Calculated properties

Calculations on MnCrAlB2 [C2/m] with HSE06 yield an incompressibility of 262 GPa. With LDA, we obtain for monoclinic RbCuAg2TeSe [Cm, #8] an incompressibility of 20 GPa. With PBEsol, we obtain for triclinic RbCdYBr3Cl3 [P1, #1] an incompressibility of 13 GPa. Calculations on orthorhombic Hg5SeTe4 [Imm2, #44] with PET-OMat-S (machine-learned potential) yield an incompressibility of 32 GPa. Calculations on hexagonal TaAlB4 [P6/mmm, #191] with PBEsol yield an incompressibility of 230 GPa. With PBEsol, we obtain for monoclinic Cd2HfO4 [C2/m, #12] an incompressibility of 82 GPa. Calculations on tetragonal BaMg6In2 [P4/mmm, #123] with PET-OMat-S (machine-learned potential) yield an incompressibility of 32 GPa. Calculations on trigonal Hf2TiSe3Te3 [P3m1, #156] with rVV10 yield an incompressibility of 32 GPa. With PBEsol, we obtain for trigonal HgCd2SSe2 [P3m1, #156] an incompressibility of 54 GPa. Calculations on trigonal ScAgS2 [P3m1, #156] with PET-OMat-S (machine-learned potential) yield an incompressibility of 68 GPa. Calculations on KCaScF6 [P-6] with r2SCAN yield an incompressibility of 91 GPa. With PET-OMAD-S (machine-learned potential), we obtain for monoclinic BePb3Sn2Te6 [C2/m, #12] an incompressibility of 35 GPa.